At the DFT-r2SCAN level, Zn4B6O12Se (I-43m, #217) shows a Bader volume averaged over Zn sites of 10.6 Å3, a Bader volume averaged over B sites of 1.2 Å3, a Bader volume averaged over O sites of 12.3 Å3 and a Bader volume averaged over Se sites of 29.5 Å3.
According to r²SCAN+U, SrCaMnRuO6 (P21, #4) has a Bader volume averaged over Sr sites of 14.9 Å3, a Bader volume averaged over Ca sites of 11.4 Å3, a Bader volume averaged over Mn sites of 7.4 Å3, a Bader volume averaged over Ru sites of 9.8 Å3 and a Bader volume averaged over O sites of 12.1 Å3.
At the DFT-r2SCAN level, CuAu7Al2 (I4/mmm) shows a Bader volume averaged over Cu sites of 11.9 Å3, a Bader volume averaged over Au sites of 21.7 Å3 and a Bader volume averaged over Al sites of 5.5 Å3.
At the DFT-r2SCAN level, Pr2(CO3)3 (I213, #199) shows a Bader volume averaged over Pr sites of 17.1 Å3, a Bader volume averaged over C sites of 3.3 Å3 and a Bader volume averaged over O sites of 15.9 Å3.
At the DFT-r2SCAN level, argyrodite-type Ag7AsS6 shows a Bader volume averaged over Ag sites of 19.8 Å3, a Bader volume averaged over As sites of 13.9 Å3 and a Bader volume averaged over S sites of 23.0 Å3.
According to DFT-r2SCAN, MoRh5Ga4 (P4/mmm, #123) has a Bader volume averaged over Mo sites of 14.0 Å3, a Bader volume averaged over Rh sites of 16.1 Å3 and a Bader volume averaged over Ga sites of 10.7 Å3.
At the DFT-r2SCAN level, Ti2(PO4)3 (R-3c, #167) shows a Bader volume averaged over Ti sites of 6.7 Å3, a Bader volume averaged over P sites of 2.8 Å3 and a Bader volume averaged over O sites of 16.2 Å3.
According to r²SCAN+rVV10, YHCl2 (P63/mmc) has a Bader volume averaged over Y sites of 13.3 Å3, a Bader volume averaged over H sites of 7.2 Å3 and a Bader volume averaged over Cl sites of 28.7 Å3.
According to DFT-r2SCAN, Li4ThSe4 (C2/m) has a Bader volume averaged over Li sites of 4.2 Å3, a Bader volume averaged over Th sites of 21.5 Å3 and a Bader volume averaged over Se sites of 43.2 Å3.
At the DFT-r2SCAN level, Zr3IrAl3Si2 (P-62m, #189) shows a Bader volume averaged over Zr sites of 14.7 Å3, a Bader volume averaged over Ir sites of 33.5 Å3, a Bader volume averaged over Al sites of 7.6 Å3 and a Bader volume averaged over Si sites of 25.9 Å3.
At the DFT-r2SCAN level, MgZnGa14 (Cmmm, #65) shows a Bader volume averaged over Mg sites of 6.3 Å3, a Bader volume averaged over Zn sites of 15.6 Å3 and a Bader volume averaged over Ga sites of 18.6 Å3.
According to r²SCAN+rVV10, CsCoTiSe3 (P21/m, #11) has a Bader volume averaged over Cs sites of 35.7 Å3, a Bader volume averaged over Co sites of 13.2 Å3, a Bader volume averaged over Ti sites of 9.9 Å3 and a Bader volume averaged over Se sites of 30.6 Å3.
At the DFT-r2SCAN level, HfZnAl (Imma, #74) shows a Bader volume averaged over Hf sites of 17.1 Å3, a Bader volume averaged over Zn sites of 18.2 Å3 and a Bader volume averaged over Al sites of 14.4 Å3.
According to DFT-r2SCAN, CsNbO3 (P-1, #2) has a Bader volume averaged over Cs sites of 36.3 Å3, a Bader volume averaged over Nb sites of 9.6 Å3 and a Bader volume averaged over O sites of 16.4 Å3.
At the r²SCAN+rVV10 level, KNaTe (Pnma) shows a Bader volume averaged over K sites of 23.8 Å3, a Bader volume averaged over Na sites of 10.9 Å3 and a Bader volume averaged over Te sites of 64.9 Å3.
According to DFT-r2SCAN, ScVCu4Zn2 (P4/mmm, #123) has a Bader volume averaged over Sc sites of 10.3 Å3, a Bader volume averaged over V sites of 10.8 Å3, a Bader volume averaged over Cu sites of 14.8 Å3 and a Bader volume averaged over Zn sites of 13.8 Å3.
According to DFT-r2SCAN, Ti3NbNi12 (P4/mmm, #123) has a Bader volume averaged over Ti sites of 8.8 Å3, a Bader volume averaged over Nb sites of 12.2 Å3 and a Bader volume averaged over Ni sites of 12.2 Å3.
According to DFT-r2SCAN, TaAl2 (Cmcm, #63) has a Bader volume averaged over Ta sites of 21.8 Å3 and a Bader volume averaged over Al sites of 13.3 Å3.
According to r²SCAN+rVV10, La6Bi2SbSe3 (C2/m) has a Bader volume averaged over La sites of 24.3 Å3, a Bader volume averaged over Bi sites of 44.4 Å3, a Bader volume averaged over Sb sites of 43.2 Å3 and a Bader volume averaged over Se sites of 34.8 Å3.
According to DFT-r2SCAN, ZnGa3ON3 (P1, #1) has a Bader volume averaged over Zn sites of 10.6 Å3, a Bader volume averaged over Ga sites of 9.2 Å3, a Bader volume averaged over O sites of 12.7 Å3 and a Bader volume averaged over N sites of 13.7 Å3.
At the DFT-r2SCAN level, ZrTi2Cu2Zn2 (C2/m, #12) shows a Bader volume averaged over Zr sites of 16.4 Å3, a Bader volume averaged over Ti sites of 12.0 Å3, a Bader volume averaged over Cu sites of 15.7 Å3 and a Bader volume averaged over Zn sites of 17.9 Å3.
At the DFT-r2SCAN level, Sc2Zn4Al3 (Cmce, #64) shows a Bader volume averaged over Sc sites of 12.6 Å3, a Bader volume averaged over Zn sites of 21.2 Å3 and a Bader volume averaged over Al sites of 13.9 Å3.
At the DFT-r2SCAN level, MnPt8Al2 (C2/m, #12) shows a Bader volume averaged over Mn sites of 10.0 Å3, a Bader volume averaged over Pt sites of 18.1 Å3 and a Bader volume averaged over Al sites of 4.7 Å3.
According to DFT-r2SCAN, LiGdW2O8 (P2/c, #13) has a Bader volume averaged over Li sites of 3.4 Å3, a Bader volume averaged over Gd sites of 14.4 Å3, a Bader volume averaged over W sites of 9.1 Å3 and a Bader volume averaged over O sites of 14.0 Å3.
According to DFT-r2SCAN, Ca2AgAu6 (P-3m1, #164) has a Bader volume averaged over Ca sites of 14.0 Å3, a Bader volume averaged over Ag sites of 19.1 Å3 and a Bader volume averaged over Au sites of 23.3 Å3.
According to r²SCAN+rVV10, La3AgGeTe7 (P63, #173) has a Bader volume averaged over Ag sites of 22.1 Å3, a Bader volume averaged over La sites of 23.3 Å3, a Bader volume averaged over Ge sites of 18.8 Å3 and a Bader volume averaged over Te sites of 38.5 Å3.
According to DFT-r2SCAN, Ni2PdTe4 (Fd-3m, #227) has a Bader volume averaged over Ni sites of 12.5 Å3, a Bader volume averaged over Pd sites of 23.7 Å3 and a Bader volume averaged over Te sites of 28.0 Å3.
At the DFT-r2SCAN level, DyPd2Ge2 (I4/mmm) shows a Bader volume averaged over Dy sites of 17.2 Å3, a Bader volume averaged over Pd sites of 18.9 Å3 and a Bader volume averaged over Ge sites of 17.8 Å3.
According to DFT-r2SCAN, YCrSb3 (Pbcm, #57) has a Bader volume averaged over Y sites of 16.7 Å3, a Bader volume averaged over Cr sites of 13.0 Å3 and a Bader volume averaged over Sb sites of 30.7 Å3.
According to DFT-r2SCAN, Ti3O3N2 (Cm, #8) has a Bader volume averaged over Ti sites of 7.2 Å3, a Bader volume averaged over O sites of 13.8 Å3 and a Bader volume averaged over N sites of 14.0 Å3.
At the DFT-r2SCAN level, Sr2PdZnAl6 (R-3, #148) shows a Bader volume averaged over Sr sites of 21.6 Å3, a Bader volume averaged over Pd sites of 36.2 Å3, a Bader volume averaged over Zn sites of 26.7 Å3 and a Bader volume averaged over Al sites of 18.8 Å3.
At the DFT-r2SCAN level, La3RhO6 (R-3, #148) shows a Bader volume averaged over La sites of 18.8 Å3, a Bader volume averaged over Rh sites of 13.1 Å3 and a Bader volume averaged over O sites of 14.2 Å3.